Simulation summary

We ran GGA-PBEsol on a neutral Al vacancy (6-fold site) in InGaAl2O6 (space group Cm) (30-atom cell, from the pure elements) and found that its E_form is 12.35 eV. We ran DFT-LDA on a neutral O vacancy (next to 4 Mg and 2 Zn) in Mg3ZnO4 (space group Pm-3m) (32-atom cell, from the pure elements) (remark: doubtful: it includes the strain energy of another functional's geometry) and found that its E_form is 6.54 eV. We ran rVV10 on a neutral W vacancy (next to 2 S and 4 Se) in W2Mo3S3Se7 (space group Cm) (30-atom cell, from the pure elements) (remark: doubtful: it relaxed to a cell whose proportions differ from the given one's by over 8%) and found that its E_form is 4.50 eV. When a neutral Ge vacancy (site 2 of 2) in Ge5SiN8 (space group I-4) (28-atom cell, from the pure elements) is calculated with r2SCAN meta-GGA (remark: doubtful: it includes the strain energy of another functional's geometry), the E_form is 8.13 eV. When a neutral Mo antisite on the Ti site in Ti2MoAl (space group Fm-3m) (32-atom cell, from the pure elements) is calculated with GGA-PBEsol, the E_form is 0.40 eV. When a neutral In interstitial in InGaPSb (space group R3m) (28-atom cell, from the pure elements) is calculated with PET-OMAD-S (machine-learned potential), the E_form is 1.16 eV. When a neutral Ga antisite on the Al site (site 3 of 3) in Ga5Al3As8 (space group P3m1) (48-atom cell, from the pure elements) is calculated with SevenNet-l3i5 (machine-learned potential), the E_form is 0.32 eV. When a neutral Bi antisite on the Sb site in BiSbTe3 (space group C2/m) (30-atom cell, from the pure elements) is calculated with DFT-LDA (remark: doubtful: it includes the strain energy of another functional's geometry), the E_form is -0.27 eV. When a neutral Ga vacancy (site 4 of 5) in InGa5As2Sb4 (space group P3m1) (36-atom cell, from the pure elements) is calculated with PBEsol+D3(BJ) (remark: doubtful: it includes the strain energy of another functional's geometry), the E_form is 2.33 eV. We ran GGA-PBE on a neutral interstitial H atom in MgCdZnO3 (space group Imm2) (30-atom cell, from the pure elements) (remark: doubtful: it includes the strain energy of another functional's geometry) and found that its E_form is 0.55 eV. We ran PET-OMat-S (machine-learned potential) on a neutral Ba vacancy in BaTiO3 (space group Pmm2) (under +1.5% of biaxial strain in the (100) plane, 30-atom cell, from the pure elements) and found that its E_form is 8.29 eV. When a neutral Sb antisite on the Se site (3-fold site) in Sb2Se2Te (space group R3m) (35-atom cell, from the pure elements) is calculated with optB88-vdW (remark: doubtful: it includes the strain energy of another functional's geometry), the E_form is 1.12 eV. When a neutral Te vacancy (6-fold site) in a sheet of Sb2SSeTe (20-atom cell, from the pure elements) is calculated with MS2 (remark: doubtful: it includes the strain energy of another functional's geometry), the E_form is 1.39 eV. When a neutral O vacancy (next to 2 Ti and 1 V) in TiVO4 (space group Cmmm) (24-atom cell, from the pure elements) is calculated with DFT-LDA (remark: doubtful: it includes the strain energy of another functional's geometry), the E_form is 4.98 eV. We ran PBE+D3(BJ) on a neutral Mo vacancy (site 3 of 3) in WMo3S2Se6 (space group Cm) (24-atom cell, from the pure elements) and found that its E_form is 5.14 eV. When a neutral Se antisite on the Sn site (next to 3 S and 3 Se) in Sn2S3Se (space group P3m1) (24-atom cell, from the pure elements) is calculated with PBE+D3(BJ), the E_form is 1.76 eV.